Simulation summary

Calculations on the reaction Si-N + HBr → Si-Br + H-N of one molecule with one Si-N bond in non-crystalline Si₄O₅N₂ (one representative bond, length 1.73 Å, reacting Si center with 2 O and 2 N neighbors, departing N with 3 Si at 107° and 129° relative to the bond) with r2SCAN+rVV10 (remark: a learned potential made the glass) yield a zero-point correction to the energy of the molecule beside the bond before it reacts (relative to the free gas and the empty glass) of 0.05 eV.